{"compound": "beta-Ge3N4", "space_group": "P63/m", "system": "+1% biaxial strain in the (0001) plane, other dimensions held", "method": "DFT-PBE", "remark": "doubtful", "strain energy [meV atom⁻¹]": 2.920}